First-principles data

[r2SCAN] FePt2Ni (No. 47): magnetic moment per atom = 1.22 μB per atom
[PBEsol] ScCrGa2 (No. 123) (remark: not the ground state): magnetic moment per atom = 0.71 μB per atom
[PBE] Fe2CoPd (P4/mmm), -0.8% uniaxial strain along [100]: magnetic moment per atom = 1.93 μB per atom
[r2SCAN] CrVO4 (No. 63), on the lattice of CrPO4: magnetic moment per atom = 0.50 μB per atom
[PBE] Ta4Mo2RuCo (No. 166), +1% biaxial strain in the (0001) plane: magnetic moment per atom = 0.14 μB per atom
[PBE] Mn2Fe3PdNi4 (P4mm), +1.5% uniaxial strain along [110]: magnetic moment per atom = 1.85 μB per atom
[r2SCAN] Rb2MnW3O12 (No. 166): magnetic moment per atom = 0.17 μB per atom
[PBE+U] CoZnO2 (No. 8), -0.75% biaxial strain in the (001) plane: magnetic moment per atom = 0.00 μB per atom
[r2SCAN] NiBr2 (No. 166): magnetic moment per atom = 0.67 μB per atom
[LDA] Fe (No. 229): magnetic moment per atom = 1.98 μB per atom; vs experiment: saturation moment per atom 2.2 μB (bcc)
[r2SCAN] B2 CoFe (No. 221): magnetic moment per atom = 2.41 μB per atom; vs experiment: saturation moment per atom 2.35 μB (CsCl type (B2), atomically ordered)
[PBE] Rh2Cu (No. 140): magnetic moment per atom = 0.59 μB per atom
[PBEsol] Fe7Co (No. 10), +1.6% biaxial strain in the (100) plane: magnetic moment per atom = 2.39 μB per atom
[SCAN] Li2MgMnPd4 (No. 166): magnetic moment per atom = 0.57 μB per atom
[PBEsol] TbCuIn (No. 189): magnetic moment per atom = 2.03 μB per atom
[PBEsol] Na4CuPdF8 (No. 2), +1.6% biaxial strain in the (100) plane: magnetic moment per atom = 0.07 μB per atom
[PBE] Pb2TiRuO6 (P4/mmm) (remark: doubtful): magnetic moment per atom = 0.03 μB per atom
[PBE] MnFeNi6 (P4/mmm): magnetic moment per atom = 1.24 μB per atom
[PBE+U] NiZrTa2O8 (P2): magnetic moment per atom = 0.17 μB per atom
[LDA] Sr2IrCoO6 (No. 87): magnetic moment per atom = 0.58 μB per atom
[r2SCAN+D3(BJ)-ATM] CrVO4-type PVO4 (No. 63) (remark: not the ground state): magnetic moment per atom = 0.33 μB per atom
[LDA] Cd2Mn3O8 (C2/m), +3% biaxial strain in the (010) plane: magnetic moment per atom = 0.69 μB per atom
[PBE+U] LiCrSnO4 (Imma): magnetic moment per atom = 0.00 μB per atom
[PBE] InGaCuO4 (R3m), -1.5% uniaxial strain along [11-20]: magnetic moment per atom = 0.14 μB per atom
[r2SCAN] Cs2Cu3VF12 (No. 12): magnetic moment per atom = 0.00 μB per atom
[LDA] Mn3Ag2Cu5 (No. 123), +1.6% biaxial strain in the (001) plane: magnetic moment per atom = 1.05 μB per atom
[MS2] LaCrO3 (Pm-3m), on the lattice of LaVO3: magnetic moment per atom = 0.60 μB per atom
[r2SCAN] LiFeZr2O6 (No. 25), at 8 GPa: magnetic moment per atom = 0.50 μB per atom
[rev-vdW-DF2+U] NbV3O8 (No. 65): magnetic moment per atom = 0.33 μB per atom
[PBEsol] spinel LiCr2O4: magnetic moment per atom = 0.71 μB per atom
[rev-vdW-DF2] MnVTe4 (No. 187): magnetic moment per atom = 0.52 μB per atom
[LDA+U] rutile MnF2 (No. 136), +3.6% biaxial strain in the (001) plane (remark: not the ground state): magnetic moment per atom = 1.67 μB per atom